Crystal & Symmetry & Theory & Calculated band gap [eV] \\
\hline
Au$_{3}$GaO$_{4}$ & P-1 & HSE & 0.90 \\